Computed values

At the PET-OMat-S (machine-learned potential) level, a selenium-on-phosphorus substitution (site 1 of 3) in Ce₂Fe₁₂P₇ in P6̄ (sublattice concentration 1/14) shows a substitution energy E_sub of 1.77 eV.
According to r2SCAN-L, a germanium-on-arsenic substitution (8-fold site) in La₂Ir₄InAs₃ in P4̄m2 (sublattice concentration 1/12) (remark: doubtful: it includes the strain energy of another functional's geometry) has a substitution energy E_sub of 0.01 eV.
At the r2SCAN+D3(BJ)-ATM level, an antimony-on-sulfur substitution in Rb₂Cu₂STe in Amm2 (sublattice concentration 1/6) shows a substitution energy E_sub of 2.57 eV.
According to PBEsol, a bismuth-on-tin substitution (next to 3 Ge and 1 Si) in Sn₂Ge₇Si₃ in Cm (sublattice concentration 1/6) (remark: doubtful) has a substitution energy E_sub of 0.84 eV.
According to MACE-MPA-0 (machine-learned potential), a lead-on-tin substitution in HfZr₂SnSe₈ in P3̄m1 (sublattice concentration 1/4) (remark: doubtful: it includes the strain energy of another functional's geometry) has a substitution energy E_sub of 1.10 eV.
According to r2SCAN+SOC, a tantalum-on-titanium substitution in L12 TiAl₃ in Pm3̄m (sublattice concentration 1/8) (remark: doubtful: it includes the strain energy of another functional's geometry) has a substitution energy E_sub of 0.86 eV.
At the HSE06 level, an antimony-on-lead substitution in La₅Pb₃S in P6₃/mcm (sublattice concentration 1/12) shows a substitution energy E_sub of -1.07 eV.
According to r2SCAN+SOC, a scandium-on-lanthanum substitution in SrLaY₂Co in P2/m (sublattice concentration 1/6) (remark: doubtful: it includes the strain energy of another functional's geometry) has a substitution energy E_sub of 0.15 eV.
According to LDA, a mercury-on-indium substitution in RhCu₂In in P4/mmm (sublattice concentration 1/8) (remark: doubtful: it includes the strain energy of another functional's geometry) has a substitution energy E_sub of 0.19 eV.
At the r2SCAN+rVV10 level, an indium-on-zinc substitution in Co₃ZnC in R3̄m (sublattice concentration 1/7) (remark: doubtful: the cells may be in different spin or electronic states, so their differences needn't come from the stated change) shows a substitution energy E_sub of -0.17 eV.
According to PBEsol, Ti substituting for V in V2W3N5 in P-6m2 (1 in 8) (remark: doubtful: the cell may not be fully relaxed) has a substitution energy E_sub of -1.01 eV.
According to r2SCAN, a silver-on-indium substitution in Rh₇In in Fm3̄m (sublattice concentration 1/4) has a substitution energy E_sub of 1.91 eV.
At the AM05 level, a tellurium-on-iodine substitution in H₆AlO₄I in C2/c (sublattice concentration 1/4) (remark: doubtful: it includes the strain energy of another functional's geometry) shows a substitution energy E_sub of 2.49 eV.
According to r2SCAN+SOC, Zr substituting for Ti in TiAgZn6 in P4/mmm (1 in 4) (remark: doubtful: it includes the strain energy of another functional's geometry) has a substitution energy E_sub of -0.26 eV.
According to r2SCAN, a carbon-on-nitrogen substitution (site 2 of 4) in Sc₅GaN₆ in Pmmm (sublattice concentration 1/24) has a substitution energy E_sub of 3.75 eV.
At the LAK level, a lead-on-indium substitution in NaInSe₂ in R3̄m (sublattice concentration 1/7) (remark: doubtful: it includes the strain energy of another functional's geometry) shows a substitution energy E_sub of 1.26 eV.
According to r2SCAN+rVV10, a beryllium-on-aluminum substitution (site 2 of 2) in D022 NbAl₃ in I4/mmm (sublattice concentration 1/27) has a substitution energy E_sub of 0.86 eV.
According to r2SCAN+rVV10, a tin-on-indium substitution in InGaAl₂O₆ in R3̄ (sublattice concentration 1/4) has a substitution energy E_sub of 2.24 eV.
According to HSE06, a scandium-on-yttrium substitution (next to 12 Cu, 1 Ga and 3 Y) in Y₃Cu₈Ga in Cm (sublattice concentration 1/9) (remark: doubtful: it includes the strain energy of another functional's geometry) has a substitution energy E_sub of 0.05 eV.
According to PBEsol, a cesium-on-rubidium substitution (5-fold site) in Rb₂SiS₃ in C2/m (sublattice concentration 1/12) has a substitution energy E_sub of -0.11 eV.
According to r2SCAN, a cobalt-on-iron substitution in delta-FeAl₃Si₂ in Pbcn (sublattice concentration 1/4) has a substitution energy E_sub of -0.33 eV.
At the r2SCAN+SOC level, a tin-on-gallium substitution in Y₄Cu₂ZnGa in R3̄m (sublattice concentration 1/4) (remark: doubtful: it includes the strain energy of another functional's geometry) shows a substitution energy E_sub of -0.24 eV.
According to PET-OMat-S (machine-learned potential), a cadmium-on-silver substitution in CaAg₂Se₂ in P3̄m1 (sublattice concentration 1/12) has a substitution energy E_sub of 0.10 eV.
According to PBEsol, a gallium-on-iron substitution in L12 Ni₃Fe (sublattice concentration 1/8) has a substitution energy E_sub of -0.95 eV.